Compound & Method & Remark & Result \\
\hline
single-layer InSe in contact with Au (100) & r2SCAN+rVV10 & - & unrelaxed W$_{sep}$ 0.580 J m⁻²; equilibrium interlayer distance d$_{eq}$ 2.70 Å; contact work function 5.15 eV; vacuum level shift on adding the 2D layer -0.665 eV \\
CsF (110) with a CoSi$_{2}$ (110) overlayer & r2SCAN+rVV10 with HSE06 band edges & this method failed a lab check: a barrier's change between two metals on one substrate & n-SBH 3.80 eV; p-SBH 3.55 eV \\
Ca$_{2}$SnO$_{4}$ (010)/Ta$_{2}$O$_{5}$ (100) stack & r2SCAN+rVV10 with HSE06 band edges & - & valence band offset E$_{v}$(Ca$_{2}$SnO$_{4}$) − E$_{v}$(Ta$_{2}$O$_{5}$) -0.133 eV; conduction band offset E$_{c}$(Ca$_{2}$SnO$_{4}$) − E$_{c}$(Ta$_{2}$O$_{5}$) -0.345 eV \\
cubic C (100)/monoclinic BiVO$_{4}$ (11-1) stack, coincidence cell 3 & r2SCAN+rVV10 with HSE06 band edges & - & valence band offset E$_{v}$(C) − E$_{v}$(BiVO$_{4}$) 1.27 eV; conduction band offset E$_{c}$(C) − E$_{c}$(BiVO$_{4}$) 3.44 eV \\
Ag (111) on a CaAl$_{4}$O$_{7}$ (100) substrate, coincidence cell 2 & r2SCAN+rVV10 & this method failed a lab check: work of separation & separation work 0.591 J m⁻² \\
MoN on CdTe(001) & r2SCAN with HSE06 band edges & this method failed a lab check: a barrier's change between two contacts on one III–V crystal; this method failed a lab check: a barrier's change between two nitrides or other such compounds on Si or Ge & n-SBH 0.483 eV; p-SBH 0.760 eV \\
ZrTe$_{2}$ (0001) on a TiO$_{2}$ (101) [P4$_{2}$/mnm] substrate & r2SCAN+rVV10 & - & shortest interfacial contact distance 3.02 Å; interface dipole -0.309 eV \\
monoclinic HfZrO$_{4}$ (001) [ferroelectric hafnia (100)]/Si$_{2}$N$_{2}$O (110) stack & r2SCAN+rVV10 with HSE06 band edges & - & valence band offset E$_{v}$(HfZrO$_{4}$) − E$_{v}$(Si$_{2}$N$_{2}$O) -1.46 eV; conduction band offset E$_{c}$(HfZrO$_{4}$) − E$_{c}$(Si$_{2}$N$_{2}$O) -2.39 eV \\